| formula | symmetry | system | functional | remark | result |
|---|---|---|---|---|---|
| KMnSbI6 | P312 | (11-20) surface, 3.8 Å film | DFT-HSE06 | doubtful: the result may have an error that comes from the set-up or the analysis | largest local spin magnetic moment μ$_{spin}$ 4.598 μ_B |
| RbRuF6 | R-3m | (11-20) surface, 11.7 Å film | DFT-r2SCAN | - | largest local spin magnetic moment μ$_{spin}$ 1.836 μ_B |
| Mo2FeCsO8 | P-3 | neutral vacant O site (4-fold site), 36-atom host supercell | AM05 | not the ground state | largest local spin magnetic moment μ$_{spin}$ 3.863 μ_B |
| YVO3 | Pnma | (100) surface, 11.2 Å film | DFT-r2SCAN | - | largest local spin magnetic moment μ$_{spin}$ 1.618 μ_B |
| trigonal Ba$_{3}$Fe$_{3}$Si$_{2}$TaO$_{14}$ | P321 | - | BEEF-vdW | not the ground state | largest local spin magnetic moment μ$_{spin}$ 3.921 μ_B |
| monoclinic potassium hexabromoiridate (K$_{2}$IrBr$_{6}$) | C2/m | (001)-oriented surface, slab thickness = 11.9 Å | DFT-HSE06 | - | largest local spin magnetic moment μ$_{spin}$ 0.677 μ_B |
| monoclinic ZnBF$_{5}$ | C2/c | Bi replacing Zn ($\mathrm{Bi_{Zn}}$), 1 out of 4 | DFT-r2SCAN | doubtful: two programs disagree under PBEsol | largest local spin magnetic moment μ$_{spin}$ 0.220 μ_B |
| trigonal CdCo$_{2}$F$_{6}$ | P-31m | (11-20)-oriented surface, slab thickness = 10.3 Å | DFT-PBEsol | - | largest local spin magnetic moment μ$_{spin}$ 2.602 μ_B |
| UAs | Pm-3m | (110) surface, 7.3 Å film | HSEsol | doubtful: the result may have an error that comes from the set-up or the analysis | largest local spin magnetic moment μ$_{spin}$ 2.558 μ_B |
| cubic Cm$_{3}$CdO$_{4}$ | Pm-3m | - | WC | not the ground state | largest local spin magnetic moment μ$_{spin}$ 6.444 μ_B |
| monoclinic Cs$_{2}$Rb$_{2}$RhO$_{4}$ | Cm | - | M06-SX | - | largest local spin magnetic moment μ$_{spin}$ 1.774 μ_B; optical transition energy (median) 8.484 eV |
| YMoN3 | Ama2 | neutral Mo vacancy, 30-atom cell | DFT-r2SCAN | - | largest local spin magnetic moment μ$_{spin}$ 0.459 μ_B |
| In2Ga4P3As3 | P-4m2 | neutral H interstitial, 24-atom cell | DFT-r2SCAN | - | largest local spin magnetic moment μ$_{spin}$ 0.207 μ_B |
| rhombohedral AcCuF$_{6}$ | R-3m | - | DFT-r2SCAN | - | largest local spin magnetic moment μ$_{spin}$ 1.162 μ_B |
| Li2RuSnO6 | No. 34 | - | vdW-DF | doubtful: the smearing may have much effect on the result | largest local spin magnetic moment μ$_{spin}$ 1.102 μ_B |
| tetragonal CaCoF$_{4}$ | I4$_{1}$/a | - | DFT-PBEsol | - | largest local spin magnetic moment μ$_{spin}$ 2.560 μ_B |